First-principles data

MACE-MPA-0 (machine-learned potential) predicts that Ni₃PtCo₂Fe₂ (P4mm) (-3% strain along the [001] axis, no transverse cell relaxation) has an E_strain of 8.905 meV atom⁻¹ and a uniaxial normal stress (compression negative) of -8.316 GPa.
PET-MAD-S 1.6 (machine-learned potential) predicts that Si₄GeC₃ (P4̄3m) (-2% (001) biaxial strain) has a volume per atom of 12.2 Å³/atom.